DFT results

With DFT (PBEsol), we obtain for LaRhPdGa2(100) (P4/nmm) (6.5 Å thick) an electronic density of states near the Fermi level (within about 0.2 eV) of 0.744 states/eV per atom.
Calculations on Ta8Cr(110) (I4/mmm) (6.9 Å thick) with DFT (r2SCAN) yield an electronic density of states near the Fermi level (within about 0.2 eV) of 1.248 states/eV per atom.
With DFT (PBEsol), we obtain for Pd7Ni5(100) (C2/m) (5.4 Å thick) an electronic density of states near the Fermi level (within about 0.2 eV) of 1.532 states/eV per atom, a spin polarisation near the Fermi level of -64.45 % and a maximum site-projected spin moment of 0.879 μ_B.
Calculations on Mg3La4Sc(110) (P4/mmm) (5.5 Å thick) with DFT (PBEsol) yield an electronic density of states near the Fermi level (within about 0.2 eV) of 1.688 states/eV per atom.
Calculations on In2B2As3Sb(010) (Cm) (5.6 Å thick) with DFT (r2SCAN) yield an electronic density of states near the Fermi level (within about 0.2 eV) of 0.151 states/eV per atom.
With DFT (r2SCAN), we obtain for ScPdGa(11-20) (P-6m2) (6.5 Å thick) an electronic density of states near the Fermi level (within about 0.2 eV) of 0.826 states/eV per atom.
Calculations on Sc4Rh2NiGa(10-10) (R-3m) (6.5 Å thick) with DFT (PBEsol) yield an electronic density of states near the Fermi level (within about 0.2 eV) of 0.773 states/eV per atom.
With DFT (PBEsol), we obtain for the (110) surface of Fe2CuAl3 (P4/mmm) (6.1 Å film) an electronic density of states near the Fermi level (within about 0.2 eV) of 0.883 states/eV per atom, a spin polarisation near the Fermi level of -48.59 % and a maximum site-projected spin moment of 1.663 μ_B.
Calculations on ScIrAl2(001) (Cmcm) (10.5 Å thick) with DFT-LDA yield an electronic density of states near the Fermi level (within about 0.2 eV) of 0.521 states/eV per atom.
With vdW-DF-C09, we obtain for the (110) surface of TiTa2 (I4/mmm) (9.3 Å film) an electronic density of states near the Fermi level (within about 0.2 eV) of 1.472 states/eV per atom.
Calculations on SrPt2In3(110) (Cmcm) (13.5 Å thick) with hybrid DFT (HSE06) yield an electronic density of states near the Fermi level (within about 0.2 eV) of 0.413 states/eV per atom.
With r2SCAN+SOC, we obtain for LaRhPdSi2(100) (I-4m2) (6.2 Å thick) an electronic density of states near the Fermi level (within about 0.2 eV) of 0.638 states/eV per atom.
Calculations on the (110) surface of MoAl (Fd-3m) (8.7 Å film) with r2SCAN+D3(BJ)-ATM yield an electronic density of states near the Fermi level (within about 0.2 eV) of 0.593 states/eV per atom.
With hybrid DFT (HSE06), we obtain for V5Cr4Zn(110) (P4/mmm) (4.1 Å thick) an electronic density of states near the Fermi level (within about 0.2 eV) of 0.795 states/eV per atom.
Calculations on CeCo2Ge2 (I4/mmm) with DFT (PBEsol) (remark: doubtful) yield an electronic density of states near the Fermi level (within about 0.2 eV) of 1.340 states/eV per atom and a spin polarisation near the Fermi level of 10.12 %.
Calculations on a film with its surfaces parallel to the (11-20) planes of ordered Ba0.5Sr0.5CuSi (~8 Å thick) with vdW-DF3-opt2 yield an electronic density of states near the Fermi level (within about 0.2 eV) of 0.850 states/eV per atom.